Simulation summary

r2SCAN meta-GGA predicts that ZnZr$_{4}$Sb in P4/mcc, No. 124 has an average Bader volume per Zr atom of 20.0 Å3, an average Bader volume per Zn atom of 21.6 Å3 and an average Bader volume per Sb atom of 27.1 Å3.
r2SCAN meta-GGA gives Li4HfS4 in C2/m an average Bader volume per Li atom of 3.7 Å3, an average Bader volume per Hf atom of 12.2 Å3 and an average Bader volume per S atom of 34.2 Å3.
r2SCAN meta-GGA gives alpha-LiUO$_{6}$As an average Bader volume per Li atom of 3.4 Å3, an average Bader volume per U atom of 15.0 Å3, an average Bader volume per As atom of 7.8 Å3 and an average Bader volume per O atom of 16.5 Å3.
r2SCAN meta-GGA predicts that Ir$_{2}$EuB$_{2}$ in Fddd, No. 70 has an average Bader volume per Eu atom of 17.9 Å3, an average Bader volume per Ir atom of 19.9 Å3 and an average Bader volume per B atom of 8.6 Å3.
r2SCAN meta-GGA gives TaTiN in P4/mmm, No. 123 an average Bader volume per Ti atom of 9.3 Å3, an average Bader volume per Ta atom of 18.0 Å3 and an average Bader volume per N atom of 10.6 Å3.
r2SCAN meta-GGA predicts that Ag$_{3}$NiSc$_{4}$ in P4/mmm, No. 123 has an average Bader volume per Sc atom of 11.8 Å3, an average Bader volume per Ni atom of 22.7 Å3 and an average Bader volume per Ag atom of 26.8 Å3.
r2SCAN meta-GGA gives lithium gadolinium tetraphosphate (LiGdP$_{4}$O$_{12}$) in C2/c, No. 15 an average Bader volume per Li atom of 3.1 Å3, an average Bader volume per Gd atom of 14.2 Å3, an average Bader volume per P atom of 2.8 Å3 and an average Bader volume per O atom of 16.1 Å3.
r2SCAN+U gives NiCr3(SO4)6 in R3 an average Bader volume per Ni atom of 8.6 Å3, an average Bader volume per Cr atom of 7.4 Å3, an average Bader volume per S atom of 3.4 Å3 and an average Bader volume per O atom of 14.8 Å3.
r2SCAN meta-GGA gives ordered ScIn$_{0.75}$Al$_{0.25}$ in P4/mmm, No. 123 an average Bader volume per Sc atom of 13.6 Å3, an average Bader volume per In atom of 30.1 Å3 and an average Bader volume per Al atom of 27.5 Å3.
r2SCAN meta-GGA predicts that Ru$_{2}$MgSi$_{2}$ in P4/mbm, No. 127 has an average Bader volume per Mg atom of 5.5 Å3, an average Bader volume per Ru atom of 19.3 Å3 and an average Bader volume per Si atom of 12.4 Å3.
r2SCAN meta-GGA gives V$_{2}$K$_{2}$Rb$_{2}$O$_{7}$ in C2/m, No. 12 an average Bader volume per Rb atom of 25.5 Å3, an average Bader volume per K atom of 19.7 Å3, an average Bader volume per V atom of 7.7 Å3 and an average Bader volume per O atom of 18.5 Å3.
r2SCAN+rVV10 gives C$_{16}$H$_{16}$FNO$_{3}$ in P2$_{1}$, No. 4 an average Bader volume per C atom of 9.8 Å3, an average Bader volume per H atom of 6.4 Å3, an average Bader volume per O atom of 13.2 Å3, an average Bader volume per N atom of 16.2 Å3 and an average Bader volume per F atom of 17.0 Å3.
r2SCAN meta-GGA gives Pt$_{2}$Ti$_{2}$La in I4/mmm, No. 139 an average Bader volume per La atom of 22.6 Å3, an average Bader volume per Ti atom of 11.1 Å3 and an average Bader volume per Pt atom of 29.4 Å3.
r2SCAN meta-GGA predicts that RhSr$_{3}$N$_{3}$ in P6$_{3}$/m, No. 176 has an average Bader volume per Sr atom of 19.6 Å3, an average Bader volume per Rh atom of 20.6 Å3 and an average Bader volume per N atom of 18.5 Å3.
r2SCAN meta-GGA gives Cs3LaF6 in C2/m an average Bader volume per Cs atom of 38.4 Å3, an average Bader volume per La atom of 19.2 Å3 and an average Bader volume per F atom of 19.6 Å3.
r2SCAN meta-GGA predicts that HfGaBiO$_{5}$ in C2/c, No. 15 has an average Bader volume per Bi atom of 18.5 Å3, an average Bader volume per Ga atom of 8.7 Å3, an average Bader volume per Hf atom of 9.9 Å3 and an average Bader volume per O atom of 14.3 Å3.
r2SCAN meta-GGA gives Ta5CrRu4 in P4/mmm an average Bader volume per Ta atom of 14.0 Å3, an average Bader volume per Cr atom of 12.5 Å3 and an average Bader volume per Ru atom of 18.2 Å3.
r2SCAN meta-GGA gives ordered Sr$_{0.5}$Ca$_{0.5}$B$_{6}$ in P4/mmm, No. 123 an average Bader volume per Sr atom of 16.6 Å3, an average Bader volume per Ca atom of 13.2 Å3 and an average Bader volume per B atom of 9.5 Å3.
r2SCAN meta-GGA gives calcium disilicide (CaSi$_{2}$) in P6$_{3}$mc, No. 186 an average Bader volume per Ca atom of 14.6 Å3 and an average Bader volume per Si atom of 25.6 Å3.
r2SCAN meta-GGA gives Ti4CoNiAs2 in Pm an average Bader volume per Ti atom of 10.5 Å3, an average Bader volume per Co atom of 17.1 Å3, an average Bader volume per Ni atom of 17.1 Å3 and an average Bader volume per As atom of 21.1 Å3.
r2SCAN+rVV10 predicts that La6Ge2BiTe3 in C2/m has an average Bader volume per La atom of 24.6 Å3, an average Bader volume per Ge atom of 38.6 Å3, an average Bader volume per Bi atom of 44.3 Å3 and an average Bader volume per Te atom of 44.0 Å3.
r2SCAN meta-GGA gives CrMo$_{2}$Ge in P4$_{2}$/mmc, No. 131 an average Bader volume per Mo atom of 15.2 Å3, an average Bader volume per Cr atom of 11.7 Å3 and an average Bader volume per Ge atom of 15.9 Å3.
r2SCAN meta-GGA gives PtHfSc in Pnma, No. 62 an average Bader volume per Sc atom of 12.0 Å3, an average Bader volume per Hf atom of 15.6 Å3 and an average Bader volume per Pt atom of 33.8 Å3.
r2SCAN meta-GGA gives Ni$_{3}$Sc$_{2}$Ca in P4/mmm, No. 123 an average Bader volume per Ca atom of 14.0 Å3, an average Bader volume per Sc atom of 10.8 Å3 and an average Bader volume per Ni atom of 21.9 Å3.
r2SCAN meta-GGA predicts that Al$_{4}$AuNiY$_{2}$ in Amm2, No. 38 has an average Bader volume per Y atom of 16.0 Å3, an average Bader volume per Ni atom of 25.7 Å3, an average Bader volume per Au atom of 34.5 Å3 and an average Bader volume per Al atom of 14.2 Å3.
r2SCAN+U gives NpBaCs$_{2}$O$_{5}$ in Immm, No. 71 an average Bader volume per Cs atom of 33.7 Å3, an average Bader volume per Ba atom of 27.0 Å3, an average Bader volume per Np atom of 13.6 Å3 and an average Bader volume per O atom of 15.7 Å3.
r2SCAN meta-GGA predicts that Pd$_{3}$YbB in Pm$\bar{3}$m, No. 221 has an average Bader volume per Yb atom of 14.8 Å3, an average Bader volume per Pd atom of 18.7 Å3 and an average Bader volume per B atom of 7.2 Å3.
r2SCAN+rVV10 gives lithium tetraiodoindate (LiInI$_{4}$) in P2$_{1}$/c, No. 14 an average Bader volume per Li atom of 4.3 Å3, an average Bader volume per In atom of 21.5 Å3 and an average Bader volume per I atom of 50.1 Å3.
r2SCAN meta-GGA predicts that Ti$_{6}$CN in C2/m, No. 12 has an average Bader volume per Ti atom of 14.5 Å3, an average Bader volume per C atom of 14.7 Å3 and an average Bader volume per N atom of 12.0 Å3.
r2SCAN+rVV10 gives C$_{13}$H$_{10}$CuN$_{2}$O$_{6}$ in P$\bar{1}$, No. 2 an average Bader volume per N atom of 12.7 Å3, an average Bader volume per H atom of 4.7 Å3, an average Bader volume per Cu atom of 10.7 Å3, an average Bader volume per C atom of 8.8 Å3 and an average Bader volume per O atom of 15.3 Å3.
r2SCAN meta-GGA predicts that VNbBaO$_{6}$ in P3, No. 143 has an average Bader volume per Ba atom of 25.3 Å3, an average Bader volume per Nb atom of 9.4 Å3, an average Bader volume per V atom of 6.4 Å3 and an average Bader volume per O atom of 15.4 Å3.
r2SCAN meta-GGA gives Ni$_{4}$VNb in C2/m, No. 12 an average Bader volume per Nb atom of 12.8 Å3, an average Bader volume per V atom of 9.8 Å3 and an average Bader volume per Ni atom of 12.3 Å3.